Computed values

## surface reaction MoO<sub>2</sub>I<sub>2</sub>* + Si* ⟶ MoO<sub>2</sub>I* + SiI* on the Mo(321) slab
r2SCAN+rVV10//rev-vdW-DF2 results
remark: the same calculation in rev-vdW-DF2 missed its lab check; no saddle, and the path may rise further; the top lies below the separated reactants or products
barrier along the proposed path, relative to the separately adsorbed reactants: 1.47 eV